DFT results

DFT-PBE predicts that a S dopant on a P site in ClPPbSn (space group R3m) (1 in every 7 substituted) has a density of states within about 0.4 eV of the Fermi energy of 0.143 states/eV per atom.
DFT (LDA) predicts that the neutral vacancy (11-fold site) in mercury (space group P6/mmm) (cell size N_atoms = 27) has a density of states within about 0.4 eV of the Fermi energy of 0.256 states/eV per atom.
TPSS predicts that W substituting for Hf (next to 6 Hf, 2 Y and 4 Zr) in YHf2Zr (space group Pmm2) (25% W) has a density of states within about 0.4 eV of the Fermi energy of 1.159 states/eV per atom.
DFT-PBEsol predicts that neutral H at an interstitial site in platinum (space group Fm-3m) (cell size N_atoms = 27) has a density of states within about 0.4 eV of the Fermi energy of 1.440 states/eV per atom.
DFT-PBEsol gives Pb3Y5 (space group P6_3/mcm) a density of states within about 0.4 eV of the Fermi energy of 0.672 states/eV per atom.
optB88-vdW predicts that the neutral Se self-interstitial in ordered Ta0.25Nb0.75Se2 (space group P3m1) (cell size N_atoms = 36) has a density of states within about 0.4 eV of the Fermi energy of 0.585 states/eV per atom.
DFT-PBE gives a neutral Mo monovacancy (site 1 of 2) in delta3-molybdenum mononitride (cell size N_atoms = 32) a density of states within about 0.4 eV of the Fermi energy of 0.440 states/eV per atom.
DFT-PBE predicts that Sc4InGa (space group P-6m2) (remark: doubtful) has a density of states within about 0.4 eV of the Fermi energy of 1.091 states/eV per atom.
DFT (LDA) gives Ge substituting for C in NbCrAlC (space group P63mc) (1 in 8) a density of states within about 0.4 eV of the Fermi energy of 0.621 states/eV per atom.
DFT-PBE predicts that a P dopant on a C site (6-fold site) in C3Ti4 (space group R-3m) (1 in every 12 substituted) has a density of states within about 0.4 eV of the Fermi energy of 0.652 states/eV per atom.
DFT (LDA) gives a neutral Al monovacancy in θ-Al2Cu (cell size N_atoms = 24) a density of states within about 0.4 eV of the Fermi energy of 0.383 states/eV per atom.
vdW-DF-cx predicts that N5Ti2VZr2 (space group Imm2) has a density of states within about 0.4 eV of the Fermi energy of 0.513 states/eV per atom, a spin polarization near the Fermi level of 7.02 % and a maximum site-projected spin moment of 0.431 μB.